DFT (r2SCAN) predicts that Ti3W2Al [P4/mmm] has a volume of 16.1 Å³ per atom.